[r²SCAN on HSE06 geometries] monoclinic zirconia (space group P2₁/c), N_O-N_O, charge +2, spin 1, on the O site with 3 Zr at a mean 2.09 Å and the O site with 3 Zr at a mean 2.09 Å, about C1 symmetry, nucleus: Zr with 6 O at 2.07 to 2.26 Å and 1 N at 2.28 Å, 2.28 Å from the atom with the most spin (remark: the ground state is unsure): ⁹¹Zr quadrupole coupling constant C_Q = 26.1 MHz, N↑ − N↓ in the atom's Voronoi cell = 0.038 electrons